Calculated properties

AuSn (P4/mmm), (110)-oriented surface, 14.6 Å thick layer by WC => calculated band gap 0.00 eV; vs expt.: bulk AuSn (B8_1, P63/mmc): band gap 0 eV (a metal, no gap)